DFT results

Q: What does r²SCAN give for an O atom (bonded to 3 In; to 4 In without the defect; 2.58 Å from the defect) at an O vacancy with one H 3.2 Å away (charge -1; as H on metal; the missing O was bonded to 3 In and 1 Ga; the metals nearest to the vacant site are Zn at 1.4 Å, In at 1.8 Å, In at 2.3 Å, Ga at 3.0 Å and Ga at 3.5 Å) in reduced-density amorphous InGaZnO<sub>4</sub> (ρ = 5.53 g cm⁻³) (remark: not checked against measurements; a learned potential made the glass; metals trap two of the electrons, and in HSE06 such forms are almost never as stable as charge +1; includes a lasting rearrangement of the glass; without the cell's charged background, about 0.2 eV higher per unit of positive charge; with the core hole its sign may differ)?
A: The initial-state O 1s binding-energy shift (relative to its element's mean in the defect-free film) is 0.12 eV and the initial-state O 1s binding-energy shift (relative to the same atom without the defect) is 0.28 eV.

Q: What does r²SCAN give for an O atom (bonded to 1 In and 2 Ga; 2.75 Å from the defect) at an O vacancy with one H 2.8 Å away (charge -1; as H on metal; the missing O was bonded to 3 Ga; the metals nearest to the vacant site are Ga at 1.5 Å, Ga at 1.7 Å, Ga at 2.2 Å, Ga at 3.2 Å and Ga at 3.3 Å) in amorphous In-Ga-O with In:Ga = 1:5 (remark: not checked against measurements; a learned potential made the glass; metals trap two of the electrons, and in HSE06 such forms are almost never as stable as charge +1; without the cell's charged background, about 0.2 eV higher per unit of positive charge; with the core hole its sign may differ)?
A: The initial-state O 1s binding-energy shift (relative to its element's mean in the defect-free film) is -0.51 eV and the initial-state O 1s binding-energy shift (relative to the same atom without the defect) is 0.20 eV.

Q: What does r²SCAN give for an O atom (bonded to 3 In and 1 Zn; 3.99 Å from the defect) at an O vacancy holding one H (charge +1; as H on metal; the missing O was bonded to 3 In and 1 Zn; nearest metals In at 1.9 Å, In at 2.3 Å, In at 2.3 Å, Zn at 2.7 Å and In at 3.3 Å) in amorphous In-Zn oxide (In:Zn = 2:1) (remark: not checked against measurements; a learned potential made the glass; without the cell's charged background, about 0.2 eV higher per unit of positive charge; with the core hole its sign may differ)?
A: The initial-state O 1s binding-energy shift (relative to its element's mean in the defect-free film) is 0.17 eV and the initial-state O 1s binding-energy shift (relative to the same atom without the defect) is -0.07 eV.

Task: estimate the r²SCAN result for an O atom (bonded to 2 In and 2 Zn; 3.46 Å from the defect) at interstitial H (charge +1; as a hydroxyl; nearest metals Zn at 2.5 Å, Zn at 2.5 Å, Zn at 2.7 Å, Zn at 2.7 Å and In at 2.8 Å) in amorphous In-Zn oxide (In:Zn = 1:2) (remark: not checked against measurements; a learned potential made the glass; without the cell's charged background, about 0.2 eV higher per unit of positive charge; with the core hole its sign may differ).
Answer: initial-state O 1s binding-energy shift (relative to its element's mean in the defect-free film) 0.55 eV and initial-state O 1s binding-energy shift (relative to the same atom without the defect) 0.09 eV

Task: estimate the r²SCAN result for an O atom (bonded to 4 Ga; 3.01 Å from the defect) at an O vacancy (charge +2; the missing O was bonded to 3 Ga; nearest metals Ga at 1.8 Å, Ga at 2.0 Å, Ga at 2.4 Å, Ga at 3.2 Å and Ga at 3.2 Å) in amorphous Ga-Zn oxide (Ga:Zn = 5:1) (remark: not checked against measurements; a learned potential made the glass; without the cell's charged background, about 0.2 eV higher per unit of positive charge; with the core hole its sign may differ).
Answer: initial-state O 1s binding-energy shift (relative to its element's mean in the defect-free film) 0.06 eV and initial-state O 1s binding-energy shift (relative to the same atom without the defect) 0.20 eV

Task: estimate the r²SCAN result for an O atom (bonded to 1 In and 2 Ga; 2.88 Å from the defect) at interstitial H (charge -1; as H on metal; nearest metals Ga at 1.6 Å, Zn at 2.2 Å, Zn at 2.6 Å, Ga at 3.1 Å and Ga at 3.2 Å) in amorphous In-Ga-Zn oxide (In:Ga:Zn = 1:2:1) (remark: not checked against measurements; a learned potential made the glass; usually not the lowest form at this charge; includes a lasting rearrangement of the glass; without the cell's charged background, about 0.2 eV higher per unit of positive charge; with the core hole its sign may differ).
Answer: initial-state O 1s binding-energy shift (relative to its element's mean in the defect-free film) 0.15 eV and initial-state O 1s binding-energy shift (relative to the same atom without the defect) 0.17 eV

Task: estimate the r²SCAN result for an O atom (bonded to 2 In and 2 Zn; to 2 In and 1 Zn without the defect; 2.82 Å from the defect) at interstitial H (charge -1; as a hydroxyl; nearest metals Zn at 2.4 Å, Ga at 2.5 Å, Zn at 2.6 Å, Ga at 2.6 Å and In at 3.1 Å) in amorphous oxide with a metal composition of In:Ga:Zn = 1:4:1 (remark: not checked against measurements; a learned potential made the glass; metals trap two of the electrons, and in HSE06 such forms are almost never as stable as charge +1; includes a lasting rearrangement of the glass; without the cell's charged background, about 0.2 eV higher per unit of positive charge; with the core hole its sign may differ).
Answer: initial-state O 1s binding-energy shift (relative to its element's mean in the defect-free film) 0.06 eV and initial-state O 1s binding-energy shift (relative to the same atom without the defect) 0.42 eV

Q: What does r²SCAN give for an O atom (bonded to 3 Ga; 3.27 Å from the defect) at interstitial H (charge -1; as H on metal; nearest metals Ga at 1.6 Å, Ga at 2.0 Å, Ga at 3.1 Å, Ga at 3.6 Å and Ga at 3.6 Å) in non-crystalline Ga<sub>2</sub>O<sub>3</sub> (remark: not checked against measurements; a learned potential made the glass; usually not the lowest form at this charge; without the cell's charged background, about 0.2 eV higher per unit of positive charge; with the core hole its sign may differ)?
A: The initial-state O 1s binding-energy shift (relative to its element's mean in the defect-free film) is 0.63 eV and the initial-state O 1s binding-energy shift (relative to the same atom without the defect) is 0.04 eV.

Task: estimate the r²SCAN result for an O atom (neighbours Zn at 1.86 Å (which has 3 O), Ga at 1.86 Å (4 O), Zn at 1.95 Å (4 O); 2.97 Å from the defect) at an O vacancy holding one H (charge +1; as H on metal; the missing O was bonded to 4 Zn; nearest metals Zn at 1.8 Å, Zn at 2.1 Å, Zn at 2.7 Å, Zn at 2.8 Å and Ga at 3.5 Å) in amorphous oxide with a metal composition of In:Ga:Zn = 1:3:6 (remark: not checked against measurements; a learned potential made the glass; without the cell's charged background, about 0.2 eV higher per unit of positive charge; with the core hole its sign may differ).
Answer: initial-state O 1s binding-energy shift (relative to its element's mean in the defect-free film) 0.22 eV and initial-state O 1s binding-energy shift (relative to the same atom without the defect) 0.32 eV

Q: What does r²SCAN give for an O atom (bonded to 1 In and 2 Ga; 2.56 Å from the defect) at an O vacancy holding one H (charge +1; as H on metal; the missing O was bonded to 1 In, 1 Ga and 1 Zn; nearest metals In at 1.7 Å, Zn at 2.1 Å, Ga at 2.4 Å, In at 3.2 Å and In at 3.4 Å) in amorphous oxide with a metal composition of In:Ga:Zn = 2:3:1 (remark: not checked against measurements; a learned potential made the glass; includes a lasting rearrangement of the glass; without the cell's charged background, about 0.2 eV higher per unit of positive charge; with the core hole its sign may differ)?
A: The initial-state O 1s binding-energy shift (relative to its element's mean in the defect-free film) is -0.05 eV and the initial-state O 1s binding-energy shift (relative to the same atom without the defect) is -0.09 eV.

Task: estimate the r²SCAN result for an O atom (bonded to 3 In and 1 Ga; 3.13 Å from the defect) at an O vacancy holding one H (charge +1; as H on metal; the missing O was bonded to 2 In and 1 Ga; nearest metals Ga at 1.7 Å, In at 2.2 Å, In at 2.3 Å, In at 3.6 Å and In at 3.7 Å) in amorphous In-Ga oxide (In:Ga = 1:1) (remark: not checked against measurements; a learned potential made the glass; without the cell's charged background, about 0.2 eV higher per unit of positive charge; with the core hole its sign may differ).
Answer: initial-state O 1s binding-energy shift (relative to its element's mean in the defect-free film) 0.71 eV and initial-state O 1s binding-energy shift (relative to the same atom without the defect) 0.09 eV

Task: estimate the r²SCAN result for an O atom (bonded to 3 Ga; 2.98 Å from the defect) at interstitial H (charge +1; as a hydroxyl; nearest metals Ga at 2.5 Å, Ga at 2.6 Å, Ga at 2.8 Å, Ga at 2.9 Å and In at 3.1 Å) in amorphous In-Ga-O with In:Ga = 1:2 (remark: not checked against measurements; a learned potential made the glass; includes a lasting rearrangement of the glass; without the cell's charged background, about 0.2 eV higher per unit of positive charge; with the core hole its sign may differ).
Answer: initial-state O 1s binding-energy shift (relative to its element's mean in the defect-free film) 0.12 eV and initial-state O 1s binding-energy shift (relative to the same atom without the defect) 0.02 eV

Task: estimate the r²SCAN result for an O atom (bonded to 3 In; 2.99 Å from the defect) at an O vacancy (charge 0; the missing O was bonded to 4 In; nearest metals In at 1.9 Å, In at 2.3 Å, In at 2.5 Å, In at 2.7 Å and Zn at 3.1 Å) in amorphous In-Zn-O with In:Zn = 5:1 (remark: not checked against measurements; a learned potential made the glass; it may ionize in a larger cell; with the core hole its sign may differ).
Answer: initial-state O 1s binding-energy shift (relative to its element's mean in the defect-free film) 0.05 eV and initial-state O 1s binding-energy shift (relative to the same atom without the defect) 0.21 eV

Task: estimate the r²SCAN result for an O atom (bonded to 4 In; 3.30 Å from the defect) at interstitial H (charge -1; as a hydroxyl; nearest metals Ga at 2.4 Å, In at 2.7 Å, In at 2.7 Å, In at 2.9 Å and In at 3.1 Å) in amorphous In-Ga-Zn oxide (In:Ga:Zn = 4:1:1) (remark: not checked against measurements; a learned potential made the glass; metals trap two of the electrons, and in HSE06 such forms are almost never as stable as charge +1; includes a lasting rearrangement of the glass; without the cell's charged background, about 0.2 eV higher per unit of positive charge; with the core hole its sign may differ).
Answer: initial-state O 1s binding-energy shift (relative to its element's mean in the defect-free film) 0.18 eV and initial-state O 1s binding-energy shift (relative to the same atom without the defect) -0.28 eV

Task: estimate the r²SCAN result for an O atom (bonded to 3 In; 3.37 Å from the defect) at interstitial H (charge -1; as a hydroxyl; nearest metals In at 2.6 Å, In at 2.7 Å, In at 2.7 Å, In at 2.7 Å and In at 2.9 Å) in non-crystalline In<sub>2</sub>O<sub>3</sub> (remark: not checked against measurements; a learned potential made the glass; it may ionize in a larger cell; metals trap two of the electrons, and in HSE06 such forms are almost never as stable as charge +1; without the cell's charged background, about 0.2 eV higher per unit of positive charge; with the core hole its sign may differ).
Answer: initial-state O 1s binding-energy shift (relative to its element's mean in the defect-free film) -0.27 eV and initial-state O 1s binding-energy shift (relative to the same atom without the defect) -0.02 eV

Task: estimate the r²SCAN result for an O atom (bonded to 1 In and 2 Ga; 2.68 Å from the defect) at interstitial H (charge -1; as H on metal; nearest metals In at 1.8 Å, In at 2.0 Å, Ga at 3.2 Å, Zn at 3.3 Å and Ga at 3.5 Å) in amorphous oxide with a metal composition of In:Ga:Zn = 3:1:1 (remark: not checked against measurements; a learned potential made the glass; usually not the lowest form at this charge; without the cell's charged background, about 0.2 eV higher per unit of positive charge; with the core hole its sign may differ).
Answer: initial-state O 1s binding-energy shift (relative to its element's mean in the defect-free film) 0.14 eV and initial-state O 1s binding-energy shift (relative to the same atom without the defect) -0.12 eV

Q: What does r²SCAN give for an O atom (neighbours Ga at 1.86 Å (which has 4 O), Zn at 1.91 Å (4 O), In at 2.03 Å (5 O); 2.88 Å from the defect) at an O vacancy holding one H (charge -1; as H on metal; the missing O was bonded to 1 In, 1 Ga and 2 Zn; nearest metals In at 1.6 Å, Ga at 1.6 Å, Zn at 2.5 Å, Ga at 2.9 Å and Zn at 2.9 Å) in amorphous oxide with a metal composition of In:Ga:Zn = 1:1:2 (remark: not checked against measurements; a learned potential made the glass; metals trap two of the electrons, and in HSE06 such forms are almost never as stable as charge +1; without the cell's charged background, about 0.2 eV higher per unit of positive charge; with the core hole its sign may differ)?
A: The initial-state O 1s binding-energy shift (relative to its element's mean in the defect-free film) is -0.43 eV and the initial-state O 1s binding-energy shift (relative to the same atom without the defect) is -0.60 eV.

Q: What does r²SCAN give for an O atom (bonded to 2 In, 1 Ga and 1 Zn; 3.84 Å from the defect) at an O vacancy (charge +2; the missing O was bonded to 2 In, 1 Ga and 1 Zn; nearest metals In at 2.3 Å, In at 2.3 Å, Ga at 2.3 Å, Zn at 2.4 Å and Ga at 3.6 Å) in amorphous In-Ga-Zn oxide (In:Ga:Zn = 3:2:1) (remark: not checked against measurements; a learned potential made the glass; includes a lasting rearrangement of the glass; without the cell's charged background, about 0.2 eV higher per unit of positive charge; with the core hole its sign may differ)?
A: The initial-state O 1s binding-energy shift (relative to its element's mean in the defect-free film) is 0.51 eV and the initial-state O 1s binding-energy shift (relative to the same atom without the defect) is 0.11 eV.

Task: estimate the r²SCAN result for an O atom (bonded to 4 In; 2.83 Å from the defect) at an O vacancy (charge +2; the missing O was bonded to 2 In and 2 Zn; nearest metals Zn at 2.1 Å, In at 2.3 Å, Zn at 2.5 Å, In at 3.0 Å and In at 3.6 Å) in amorphous In-Zn-O with In:Zn = 1:1 (remark: not checked against measurements; a learned potential made the glass; includes a lasting rearrangement of the glass; without the cell's charged background, about 0.2 eV higher per unit of positive charge; with the core hole its sign may differ).
Answer: initial-state O 1s binding-energy shift (relative to its element's mean in the defect-free film) 0.09 eV and initial-state O 1s binding-energy shift (relative to the same atom without the defect) 0.27 eV

Q: What does r²SCAN give for an O atom (bonded to 3 In and 1 Ga; 3.74 Å from the defect) at interstitial H (charge -1; as H on metal; nearest metals Ga at 1.6 Å, Ga at 2.9 Å, In at 2.9 Å, In at 3.0 Å and Ga at 3.2 Å) in amorphous In-Ga-O with In:Ga = 3:1 (remark: not checked against measurements; a learned potential made the glass; usually not the lowest form at this charge; without the cell's charged background, about 0.2 eV higher per unit of positive charge; with the core hole its sign may differ)?
A: The initial-state O 1s binding-energy shift (relative to its element's mean in the defect-free film) is -0.13 eV and the initial-state O 1s binding-energy shift (relative to the same atom without the defect) is -0.06 eV.

Task: estimate the r²SCAN result for an O atom (bonded to 1 In and 3 Zn; 2.50 Å from the defect) at interstitial H (charge -1; as a hydroxyl; nearest metals Zn at 2.3 Å, In at 2.5 Å, Zn at 2.6 Å, In at 2.8 Å and In at 2.8 Å) in amorphous oxide with a metal composition of In:Ga:Zn = 2:1:3 (remark: not checked against measurements; a learned potential made the glass; it may ionize in a larger cell; metals trap two of the electrons, and in HSE06 such forms are almost never as stable as charge +1; without the cell's charged background, about 0.2 eV higher per unit of positive charge; with the core hole its sign may differ).
Answer: initial-state O 1s binding-energy shift (relative to its element's mean in the defect-free film) -0.32 eV and initial-state O 1s binding-energy shift (relative to the same atom without the defect) 0.29 eV

Q: What does r²SCAN give for an O atom (bonded to 2 Ga and 1 Zn; 3.10 Å from the defect) at an O vacancy holding one H (charge +1; as H on metal; the missing O was bonded to 1 Ga and 2 Zn; nearest metals Ga at 1.7 Å, Zn at 2.0 Å, Zn at 2.2 Å, Zn at 2.9 Å and Zn at 3.8 Å) in amorphous Ga-Zn-O with Ga:Zn = 1:1 (remark: not checked against measurements; a learned potential made the glass; without the cell's charged background, about 0.2 eV higher per unit of positive charge; with the core hole its sign may differ)?
A: The initial-state O 1s binding-energy shift (relative to its element's mean in the defect-free film) is -0.26 eV and the initial-state O 1s binding-energy shift (relative to the same atom without the defect) is 0.31 eV.

Task: estimate the r²SCAN result for an O atom (bonded to 3 In; 3.36 Å from the defect) at an O vacancy with one H 3.6 Å away (charge -1; as H on metal; the missing O was bonded to 3 In and 1 Zn; the metals nearest to the vacant site are In at 1.7 Å, In at 2.0 Å, In at 2.3 Å, In at 3.5 Å and In at 3.9 Å) in amorphous oxide with a metal composition of In:Ga:Zn = 10:1:1 (remark: not checked against measurements; a learned potential made the glass; it may ionize in a larger cell; metals trap two of the electrons, and in HSE06 such forms are almost never as stable as charge +1; without the cell's charged background, about 0.2 eV higher per unit of positive charge; with the core hole its sign may differ).
Answer: initial-state O 1s binding-energy shift (relative to its element's mean in the defect-free film) -0.28 eV and initial-state O 1s binding-energy shift (relative to the same atom without the defect) -0.05 eV

Task: estimate the r²SCAN result for an O atom (bonded to 1 In and 3 Zn; 3.30 Å from the defect) at an O vacancy with one H 2.4 Å away (charge -1; as H on metal; the missing O was bonded to 1 In and 2 Zn; the metals nearest to the vacant site are Zn at 1.5 Å, Zn at 1.6 Å, In at 2.4 Å, Zn at 2.8 Å and Zn at 2.9 Å) in amorphous In-Ga-Zn oxide (In:Ga:Zn = 5:1:6) (remark: not checked against measurements; a learned potential made the glass; it may ionize in a larger cell; metals trap two of the electrons, and in HSE06 such forms are almost never as stable as charge +1; without the cell's charged background, about 0.2 eV higher per unit of positive charge; with the core hole its sign may differ).
Answer: initial-state O 1s binding-energy shift (relative to its element's mean in the defect-free film) -0.23 eV and initial-state O 1s binding-energy shift (relative to the same atom without the defect) -0.01 eV